We ran r²SCAN+rVV10 on a (021) slab of Au3Hf [Pmmn] and found that its work function is 4.70 eV.
When a (11-23) slab of Zn3RuSc2 [R-3m] is calculated with r²SCAN+rVV10, the work function is 3.91 eV.
We ran r²SCAN on the (112) surface of YPd2Si2 [I4/mmm] and found that its work function is 4.34 eV.
When a (112) slab of InNi6Si [P4/mmm] is calculated with r²SCAN, the work function is 4.76 eV.
When the (101) surface of HfNiGe [Pnma] (no spin) is calculated with r²SCAN, the work function is 3.90 eV.
We ran r²SCAN+rVV10 on a (10-11) slab of Be17Zr2 [R-3m] and found that its work function is 4.47 eV.
We ran r²SCAN+rVV10 on a (130) slab of AlZr3N [Cmcm] and found that its work function is 3.81 eV.
When a (011) slab of Ir3Y2Si5 [Ibam] is calculated with DFT-LDA, the work function is 4.45 eV.
We ran r²SCAN on a (210) slab of GaPdZr4 [P4/mcc] and found that its work function is 3.65 eV.
When the (130) surface of Zr3AlO [Cmcm] is calculated with r²SCAN, the work function is 3.78 eV.
When a (010) slab of Th5As4Se [Immm] is calculated with r²SCAN+rVV10, the work function is 3.06 eV.
We ran r²SCAN on a (001) slab of AuK2Cs4 [I4/mmm] and found that its work function is 1.89 eV.